| Compound | System | Theory | Remark | Result |
|---|---|---|---|---|
| α-cristobalite SiO2(101) with 4.9 single silanols per nm² | band of the Si-O stretch of OH bonded to Al and Si (one mode per cell) at the reacting site after the step O-SiMe3* + Al2Me6 → O-Al2Me5* + SiMe4 (earlier: SiMe3(NMe2) binds at O-H and loses NMe2 as HNMe2), 1.6 nm² cell | PBEsol | the product may have lower forms | bond length averaged over the stretching bonds 1.690 Å |
| ferroelectric orthorhombic HfO₂ | Si_Hf–Ta_Hf center, charge -2, spin 1/2, about C1 symmetry, nucleus: O with 1 Ta at 1.99 Å and 2 Hf at 2.05 to 2.15 Å, 1.99 Å from the atom with the most spin | r²SCAN on HSE06 geometries | the electron may be partly the host's own; in a test radical the isotropic part was over 25% off the all-electron value | ¹⁷O Fermi contact term 0.77 MHz; A_dip(¹⁷O) (A∥ = A_iso + 2A_dip) -2.61 MHz |